crystal & space group & theory & remark & energy at which direct absorption first reaches 1 per micrometre [eV] & calculated optical absorption onset relative to Eg [eV] & energy at which direct absorption first reaches 10 per micrometre [eV] & linear absorption coefficient (direct transitions, 589 nm) [per μm] & ideal PCE at 0.5 μm absorber thickness (direct transitions only) [%] \\
\hline
rhombohedral ScI3 & R-3, No. 148 & r²SCAN shifted to the HSE06 gap + SOC & - & 2.99 & 0.30 & 3.09 & 0.00 & 4.1 \\
CsKCaF4 & I4mm & r²SCAN shifted to the HSE06 gap & - & 8.17 & 0.12 & 9.01 & 0.00 & 0.0 \\
monoclinic TbTmSi2O7 & C2, No. 5 & r²SCAN shifted to the HSE06 gap & 4f levels left out & 7.25 & 0.70 & 7.80 & 0.00 & 0.0 \\
orthorhombic PtP2O6 & Pmna, No. 53 & r²SCAN shifted to the HSE06 gap & - & 4.75 & 0.36 & 7.10 & 0.00 & 0.0 \\